Computed values

We ran DFT-r2SCAN on Sb-site Cl (Cl_Sb) in gallium antimonide (charge +2) (remark: rough, as an atom is too loosely held to be harmonic) and found that its radial force constant k_r between Cl and each of its 2 nearest Ga neighbours is -0.1 eV/Å² and its Cl–Ga bond-stretching force constant k (3rd–4th closest Ga atoms) is -0.6 eV/Å².